Computed values

monoclinic Ag2HgSiTe2Se2 (space group No. 5) / r2SCAN with spin–orbit coupling (remark: The undoped crystal's own electrons and holes change the coefficient by 10 μV/K or more up to 10¹⁸ per cm³ at 600 K and up to 10¹⁹ at 900 K, and the second set's often at heavier doping and lower temperature too. Those values, of which some even have their sign reversed, hang on the gap, and on giving electrons and holes the same relaxation time. r2SCAN usually makes a gap too narrow. HSE06 gives these bands a gap of 0.88 eV) / conductivity-to-relaxation-time ratio (undoped, most conductive direction, 300 K): 9.9e-05 ×10¹⁸ per Ω m s / conductivity-to-relaxation-time ratio (undoped, most conductive direction, 600 K): 0.034 ×10¹⁸ per Ω m s / conductivity-to-relaxation-time ratio (undoped, most conductive direction, 900 K): 0.36 ×10¹⁸ per Ω m s / undoped electrical conductivity normalised by relaxation time τ (second principal axis, 300 K): 7.6e-05 ×10¹⁸ per Ω m s / undoped electrical conductivity normalised by relaxation time τ (second principal axis, 600 K): 0.032 ×10¹⁸ per Ω m s / undoped electrical conductivity normalised by relaxation time τ (second principal axis, 900 K): 0.35 ×10¹⁸ per Ω m s
Cs4FeO3 (space group P-1), at 300 K / r2SCAN+U+rVV10 / single-grain lattice thermal conductivity κl (a axis, 100 nm grain): 0.59 W/m·K / lattice thermal conductivity κL of an individual 100 nm crystallite along the b axis: 0.58 W/m·K / lattice contribution to the thermal conductivity along c within one grain of size 100 nm: 0.50 W/m·K
rhombohedral BaTiO3, p-type transport / PBEsol on HSE06 bands with spin–orbit coupling (remark: At their thermal speed the carriers would travel less than 0.5 nm between collisions, so transport in bands, which the calculation assumes, doesn't hold) / maximum phonon energy: 94 meV
FeCo2B (space group Pnma), at 300 K / r2SCAN / median free path ℓ of the phonons that carry heat: 26 nm / median phonon group velocity (heat-carrying modes): 3.3 km s⁻¹ / median heat-carrier lifetime: 7.8 ps